Ti₂CrIr(110) (space group No. 225), 4.3 Å slab | HSE06 | magnetization M 0.89 μB/atom
Mn₂CoS₂O₄ (space group No. 8) | HSE06 | magnetization M 0.58 μB/atom
BaNiF₆, (112̄0)-oriented film, approx. thickness 11 Å, Br instead of the outermost F | BEEF-vdW | magnetization M 0.21 μB/atom
Zn₂Al₃MnS₈ (space group No. 166) | r2SCAN | magnetization M 0.29 μB/atom
HfCrS₂Te₂ (space group No. 10), atomically thin sheet, 2 monolayers | r2SCAN+rVV10 | magnetization M 0.43 μB/atom
L12 FePd₃(311), 3.5 Å slab | PBEsol | magnetization M 1.09 μB/atom
perovskite CaFeO₃ (space group No. 62) | r2SCAN+rVV10 | magnetization M 0.77 μB/atom
V2Fe3Si (space group P63/mmc), (10-10) surface, 8.0 Å film | PBEsol (remark: doubtful) | magnetization M 0.58 μB/atom
LaCoSb2 (space group P4/nmm), (101) surface, 8.0 Å film | r2SCAN | magnetization M 0.30 μB/atom
Ca₂MnN₃(001) (space group No. 2), 11.5 Å slab | r2SCAN | magnetization M 0.17 μB/atom
Rb₄TiVF₁₀ (space group No. 12) | PBEsol | magnetization M 0.19 μB/atom
Co2NiAl (space group I-4m2), (100) surface, 9.1 Å film | PBEsol | magnetization M 0.69 μB/atom
RbNiBr3 (space group P63/mmc), (10-10) surface, 6.3 Å film | r2SCAN (remark: not the ground state) | magnetization M 0.40 μB/atom
MnFe₂Ni(112̄0) (space group No. 166), 3.6 Å slab | HSE06 | magnetization M 2.73 μB/atom
RhCo3Ag2 (space group P1) | HSE12s | magnetization M 1.26 μB/atom
Ti₂Pt₃Zn (space group No. 12) | WC | magnetization M 0.10 μB/atom
MnSn₂O₂Cl₂ (space group No. 12), atomically thin sheet, 2 monolayers | rVV10 (remark: not the ground state) | magnetization M 0.71 μB/atom
ZrVSe4 (space group P21), (100) surface, 11.1 Å film | r2SCAN | magnetization M 0.18 μB/atom
HfFe₄Ge₆(100) (space group No. 121), 9.1 Å slab | r2SCAN+rVV10 (remark: doubtful: the run may have ended in a false, metastable or unconverged electronic or spin state) | magnetization M 0.43 μB/atom
CuAgB₂F₁₀ (space group No. 75) | v2-sregTM | magnetization M 0.07 μB/atom
Fe13Co2Ir (space group P4/mmm) | r2SCAN | magnetization M 2.45 μB/atom
MnRhCl₆ (space group No. 5), atomically thin sheet, 2 monolayers | HSE06 | magnetization M 0.50 μB/atom
TiMnGaC (space group No. 186) | r2SCAN | magnetization M 0.57 μB/atom
SrNiF4 (space group Cmc21), (010) surface, 14.3 Å film | PBEsol (remark: not the ground state) | magnetization M 0.33 μB/atom